First-principles data

DFT (r2SCAN) run on amorphous In-Ga-O with In:Ga = 1:1, O atom (bonded to 4 In; 2.94 Å from the defect) at an O vacancy holding one H (charge -1; as H on metal; the missing O was bonded to 2 In and 1 Ga; nearest metals Ga at 1.9 Å, In at 2.3 Å, In at 2.5 Å, In at 3.6 Å and Ga at 3.7 Å) (remark: not checked against measurements; a learned potential made the glass; it may ionize in a larger cell; metals trap two of the electrons, and in HSE06 such forms are almost never as stable as charge +1; without the cell's charged background, about 0.2 eV higher per unit of positive charge; with the core hole its sign may differ) finished: initial-state O 1s binding-energy shift (relative to its element's mean in the defect-free film) = 0.35 eV, initial-state O 1s binding-energy shift (relative to the same atom without the defect) = -0.08 eV